Crystal & Space group & System & Functional & Volume [A^3/atom] \\
\hline
Mn5Ga3Al2 & C2/m, No. 12 & - & MACE-MPA-0 (machine-learned potential) & 13.6 \\
FeAuNi2 & Pmma, No. 51 & - & PET-OMat-S (machine-learned potential) & 13.0 \\
Ti3SiO8 & C2/m, No. 12 & +2% (001) biaxial strain & rigid-ion Morse (force field) & 10.1 \\
MnFe2Co & Pmmm, No. 47 & -2.25% axial strain in the [100] direction & DFT-PBEsol & 10.9 \\